First-principles data

At the BEEF-vdW level, Be substituting for Ni in Ni3In (space group Pm-3m) (1 in 24) shows an average DOS within approximately ±0.4 eV of the Fermi level of 1.084 states/eV per atom, a spin polarisation near the Fermi level of -19.08 %, a total spin magnetic moment of the cell of 3.338 Bohr magnetons and a maximum site-projected spin moment of 0.240 Bohr magnetons.
According to r2SCAN+D3(BJ), Sn at the As position (SnAs) in ScAsS₃ (space group Pnma, orthorhombic) (1 in 8) has a total spin magnetic moment of the cell of 1 Bohr magnetons and a maximum site-projected spin moment of 0.195 Bohr magnetons.